Calculated properties

underdense amorphous InGaZnO4 of density 4.75 g/cm³, In atom (bonded to 5 O at 2.07 to 2.23 Å), quenched sample no. 5, free of defects
functional: LAK on r2SCAN geometries
remark: such values missed their lab check, which had only other elements; a learned potential made the glass
¹¹⁵In NMR quadrupolar coupling parameter C_Q: 404 MHz